First-principles data

According to HSE06 + a hydrogenic model with r2SCAN's band mass, phosphorus at an interstitial site (P(i)) in corundum-type Ga2O3 (remark: a lower state may be missing; the host's gap may be too narrow; this method missed its lab check) has an ε(0/+) − Ev of 4.62 eV and an Ec − ε(0/+) of 0.02 eV.
At the r2SCAN+rVV10 level, the reaction F* + SiF3* → SiF4 (ligand's removal by a reducing agent's fragment; following SiF4 → SiF3* + F*; the grafted Si is bonded to three Mo of the surface) on clean Mo(110) (surface cell area 1.12 nm²) shows a d(Si–F) at the TS (bond formed) of 1.90 Å, a TS bond length r(Si–Mo), shortest of 3 bonds broken in the reaction of 2.59 Å, a TS bond length r(Si–Mo), longest of 3 bonds broken in the reaction of 2.98 Å, a TS bond length r(F–Mo), shortest of 5 bonds broken in the reaction of 2.18 Å, a TS bond length r(F–Mo), longest of 5 bonds broken in the reaction of 3.81 Å and a lower bound on ν‡ (imaginary mode, absolute value) of 80 cm-1.
At the PBE0-D4//rev-vdW-DF2 level, gaseous AlC8H18NO in the saturated vapor over solid Al2(C6H12NO)2(Me)4 (C6H12NO has SMILES CC([O-])=NC(C)(C)C) (molecular crystal, space group C2) (remark: the same calculation in rev-vdW-DF2 missed its lab check on differences between like compounds; melting and decomposition are ignored; this method overstates metal-organics' vapor pressures, on average over tenfold) shows a mole fraction in the saturated vapor at a total pressure of 1 Torr of 0.87.
According to DFT-PBEsol, a rutile TiO2 supercell (8 formula units) with 1 Sr substituting for Ti and 2 F for O (stress-free Imm2 phase, lowest-energy configuration sampled, parent rutile axes ordered a ≤ b) (remark: not checked against measurements; undoped rutile TiO2 comes out much too soft; includes local shifts around the defects) has an average polar shift of Ti in the a direction of 0.017 Å, a b component of the average Ti polar displacement of 0.017 Å, an avg. Ti polar shift ∥ c of 0.000 Å and an ionic dipole moment per unit volume from formal charges of 4.7 μC cm⁻².
At the transition-state theory on rev-vdW-DF2 on r2SCAN+rVV10 geometries level, one Cl2 molecule in low-density a-SiO2 (remark: not checked against measurements; the glass is a bond-switching model; uncertain by an order of magnitude or more; a real film may be far more permeable) shows a common logarithm of the infinite-dilution permeability in mol m⁻¹ s⁻¹ Pa⁻¹ at T = 200 °C (median of 5 supercells) of -15.5, a common logarithm of the infinite-dilution permeability in mol m⁻¹ s⁻¹ Pa⁻¹ at T = 400 °C (median of 5 supercells) of -15.3 and a common logarithm of the infinite-dilution permeability in mol m⁻¹ s⁻¹ Pa⁻¹ at T = 900 °C (median of 5 supercells) of -15.0.
At the HSE06 on r2SCAN geometries level, a Zn atom (with a share of the trapped electrons; neighbours O at 1.93 and 1.97 Å; nearest metal Ga at 2.34 Å; 1.66 Å from the defect) at an O vacancy (charge 0; the missing O was bonded to 2 Ga and 3 Zn; nearest metals Zn at 1.7 Å, Ga at 1.7 Å, Ga at 2.3 Å, Zn at 2.4 Å and Zn at 2.5 Å) in low-density amorphous InGaZnO4 (5.53 g/cm³) (remark: such values missed their lab check; a learned potential made the glass) shows a ⁶⁷Zn NMR quadrupolar coupling parameter C_Q of 48.3 MHz and an EFG asymmetry parameter η of 0.70.
At the RPBE level, an ordered alloy with Sc on 1 of 8 Ga sites in GaAs (No. 216) (neutral Ga7ScAs8 supercell, space group F-43m) shows a mean lattice parameter ⟨a⟩ (host-cell basis) of 5.866 Å.
At the r2SCAN+rVV10 level, pentakis(dimethylamido)tantalum adsorbed on a full inhibitor layer of acetylacetone (enol) (bound by Hacac → C5H7O2* + ½ H2; 2.7 per nm²), less one molecule per cell, on clean W(110) (1.48 nm² surface unit cell) shows a minimum interatomic distance between H of the adsorbed molecule and W of the substrate surface of 2.38 Å, a Δz of the precursor's Ta from the undisturbed layer's top heavy atom, positive above it of 2.6 Å and an adsorbate net charge from Bader analysis of 0.01 e.